Calculated properties

transition-state theory on optB88-vdW//r²SCAN+rVV10 run on bare W(110), reaction LaCp3 → C15H14La* + H* (by C-H scission; LaCp3 = tris(cyclopentadienyl)lanthanum) at a full inhibitor layer of aniline (bound by aniline → C6H6N* + ½ H2; 2.7 per nm²), 1.48 nm² cell, gas at 10 Pa (remark: not checked against measurements; an unconfirmed saddle; assumes that the H is carried off; the inhibitors move aside, over an unknown barrier; with estimated vibrations) finished: log10 of the net rate per site in s⁻¹, ignoring competing reactions (150 °C) = -5.7, log10 of the net rate per site in s⁻¹, ignoring competing reactions (250 °C) = -3.2, log10 of the net rate per site in s⁻¹, ignoring competing reactions (350 °C) = -3.1
transition-state theory on HSE06-D3(BJ)//r²SCAN+rVV10 run on amorphous HfO2 with 6.7×10¹⁴ OH/cm², reaction HfCl4 → HfCl3* + Cl* at a full inhibitor layer of 1,3-dimethylimidazol-2-ylidene (bound by IMe + H* → C5H9N2*; 0.8 per nm²), A = 1.19 nm², P = 10 Pa (remark: not checked against measurements; from a constrained structure, not a true saddle; in the adsorbed product the ligand only bridges to the surface; no saddle was found; one patch of a glass that a learned potential made; the product can fall back, so it assumes a further step that takes 1 s; with estimated vibrations) finished: log10 of the net rate per site in s⁻¹, ignoring competing reactions (150 °C) = -3.6, log10 of the net rate per site in s⁻¹, ignoring competing reactions (250 °C) = -2.7, log10 of the net rate per site in s⁻¹, ignoring competing reactions (350 °C) = -2.1
transition-state theory on rev-vdW-DF2//r²SCAN+rVV10 run on amorphous Si3N4 with 4.3 NH2 and 4.3 NH per nm², carrying the product of N-H* + MoCp2H2 → N-MoH2(C5H5)* + CpH, reaction MoH2(C5H5)* + H2 → MoH3* + CpH, A = 1.16 nm², P = 10 Pa (remark: not checked against measurements; a lower path may exist; includes a rearrangement of the surface; its edge-sharing tetrahedra may be unusually reactive; one patch of a glass that a learned potential made; the product can fall back, so it assumes a further step that takes 1 s; the slab has a lower form; with estimated vibrations) finished: log10 of the net rate per site in s⁻¹, ignoring competing reactions (150 °C) = -17.0, log10 of the net rate per site in s⁻¹, ignoring competing reactions (250 °C) = -16.0, log10 of the net rate per site in s⁻¹, ignoring competing reactions (350 °C) = -13.8, log10 of the net rate per site in s⁻¹, ignoring competing reactions (450 °C) = -11.0
transition-state theory on r²SCAN+rVV10 run on amorphous SiO2 with 4.1 OH per nm², reaction O-H* + Ru(EtCp)2 → O-Ru(EtCp)* + EtCpH (Ru(EtCp)2 = bis(ethylcyclopentadienyl)ruthenium) at a full inhibitor layer of (dimethylamino)dimethyl(3,3,3-trifluoropropyl)silane (bound by SiMe2(C2H4CF3)(NMe2) + H* → SiC5H10F3* + C2H7N; 2.1 per nm²), less one molecule per cell,, 1.45 nm² cell, gas at 10 Pa (remark: not checked against measurements; from a constrained structure, not a true saddle; one patch of a glass that a learned potential made; the slab has a lower form; with estimated vibrations) finished: log10 of the net rate per site in s⁻¹, ignoring competing reactions (150 °C) = -21.0, log10 of the net rate per site in s⁻¹, ignoring competing reactions (250 °C) = -17.6, log10 of the net rate per site in s⁻¹, ignoring competing reactions (350 °C) = -15.3
transition-state theory on rev-vdW-DF2//r²SCAN+rVV10 run on hydroxylated monoclinic ZrO2(-111), with 4.5 bridging OH per nm², reaction Zr(NMe2)4 → Zr(NMe2)4* (between the inhibitors; Zr(NMe2)4 = tetrakis(dimethylamido)zirconium) at a full inhibitor layer of butanethiol (bound by BuSH + OH* → C4H9S* + H2O; 3.0 per nm²), less one molecule per cell,, 1.33 nm² cell, gas at 10 Pa (remark: not checked against measurements; a lower path may exist; from a constrained structure, not a true saddle; the product can fall back, so it assumes a further step that takes 1 s; the top may be a constrained point on the way into the layer; with estimated vibrations) finished: log10 of the net rate per site in s⁻¹, ignoring competing reactions (150 °C) = -5.0, log10 of the net rate per site in s⁻¹, ignoring competing reactions (250 °C) = -8.1, log10 of the net rate per site in s⁻¹, ignoring competing reactions (350 °C) = -10.2
transition-state theory on optB88-vdW//r²SCAN+rVV10 run on Cu(111) (clean surface), reaction SiH(NMe2)3 → Si(NMe2)3* + H* (SiH(NMe2)3 = tris(dimethylamino)silane) at a full inhibitor layer of butanethiol (bound by BuSH → C4H9S* + ½ H2; 6.1 per nm²), less one molecule per cell,, A = 1.48 nm², P = 10 Pa (remark: not checked against measurements; a surface atom is drawn up, over an unknown barrier; from a constrained structure, not a true saddle; the final products' energy is unknown; with estimated vibrations) finished: log10 of the net rate per site in s⁻¹, ignoring competing reactions (150 °C) = -31.4, log10 of the net rate per site in s⁻¹, ignoring competing reactions (250 °C) = -25.8, log10 of the net rate per site in s⁻¹, ignoring competing reactions (350 °C) = -22.0
transition-state theory on optB88-vdW//r²SCAN+rVV10 run on bare Ru(0001), reaction [C6H5S]* + Ru(EtCp)2 → EtCp* + [C6H5S]Ru(EtCp)* (Ru(EtCp)2 = bis(ethylcyclopentadienyl)ruthenium) at a full inhibitor layer of benzenethiol (bound by PhSH → C6H5S* + ½ H2; 1.9 per nm²), 1.57 nm² cell, gas at 10 Pa (remark: not checked against measurements; from a constrained structure, not a true saddle; the final products' energy is unknown; with estimated vibrations) finished: log10 of the net rate per site in s⁻¹, ignoring competing reactions (150 °C) = -33.0, log10 of the net rate per site in s⁻¹, ignoring competing reactions (250 °C) = -27.0, log10 of the net rate per site in s⁻¹, ignoring competing reactions (350 °C) = -22.9
transition-state theory on rev-vdW-DF2//r²SCAN+rVV10 run on clean TiN(100), reaction Mo(CO)6 → Mo(CO)5* + CO* at a full inhibitor layer of butanal (bound by butanal → C4H7O* + ½ H2; 5.6 per nm²), A = 1.78 nm², P = 10 Pa (remark: not checked against measurements; from a constrained structure, not a true saddle; the product can fall back, so it assumes a further step that takes 1 s; with estimated vibrations) finished: log10 of the net rate per site in s⁻¹, ignoring competing reactions (150 °C) = -36.9, log10 of the net rate per site in s⁻¹, ignoring competing reactions (250 °C) = -32.9, log10 of the net rate per site in s⁻¹, ignoring competing reactions (350 °C) = -30.1